PBEsol run on RbKTe (F-43m, no. 216) finished: enthalpy of formation = -1.0 eV atom⁻¹
vdW-DF2 run on ordered Sc0.5In0.5N (R-3m, no. 166) finished: second-order elastic constant C33 = 294.9 GPa, second-order elastic constant C44 = 55.57 GPa, Voigt-Reuss-Hill Poisson ratio ν_VRH = 0.269, speed of sound (longitudinal, polycrystalline) = 6.519 km s⁻¹, polycrystalline shear wave velocity = 3.664 km s⁻¹, θ_D from the mean sound velocity = 513.6 K